Calculated properties

Within rev-vdW-DF2//r2SCAN+rVV10, the removal of one surface atom as ZnF2(g) on rearranged surface-fluorinated wz-ZnO(10-10) slab bearing F, with HF adsorbed at an areal density of 6.0 nm⁻² (1.34 nm² surface cell) (remark: not checked against measurements; a rebuilt layer, which a real surface needn't reach; an upper bound) is found to have a removal energy (at the easiest site found, with any ligands taken from the surface) of 2.98 eV. Within RPBE//r2SCAN+rVV10, the removal of one surface atom as SiBr2(g) on H-terminated Si(100)-(2×1), one H per dimer atom, after substituting Br for 1.7 H per nm² (1.18 nm² surface cell) (remark: not checked against measurements; an upper bound) is found to have a removal energy (at the easiest site found, with any ligands taken from the surface) of 4.78 eV. The removal of one surface atom as AlO(g) on initially bare NiAl(110), after adsorbing 17.3 O per nm² (0.92 nm² cell) was studied in r2SCAN+rVV10 (remark: not checked against measurements; a rebuilt layer, which a real surface needn't reach; an upper bound; its electronic state is in doubt; r2SCAN+rVV10's magnetism here may be an artefact), where its removal energy (at the easiest site found, with any ligands taken from the surface) equals 6.86 eV. Within r2SCAN+rVV10, the removal of one surface atom as CuBr(g) on Cu(110) + 2.8 Br/nm² (adsorbed on the bare surface) (0.72 nm² surface cell) (remark: not checked against measurements; an upper bound) is found to have a removal energy (at the easiest site found, with any ligands taken from the surface) of 4.46 eV.